Task: estimate the r²SCAN result for Hf₆VAs₂(101̄0) surface in P6̄2m, No. 189 (12.7 Å film).
Answer: surface energy 1.52 J/m²

Task: estimate the PBEsol+D3(BJ) result for Cu replacing Zn (site 6 of 8) in ordered ZnS₀.₃₇₅Te₀.₆₂₅ in Pm, No. 6 (1 in 16) (remark: doubtful: it includes the strain energy of another functional's geometry).
Answer: substitution energy 0.90 eV

Q: What does PBEsol give for RbAlSe₂ in C2/c, No. 15?
A: The extinction coefficient at 193 nm is 1.807 and the long-wavelength refractive index (mean over directions) is 2.032.

Q: What does r²SCAN give for the (100) surface of HfPd2Cu in I4/mmm (9.8 Å film)?
A: The work function is 4.25 eV.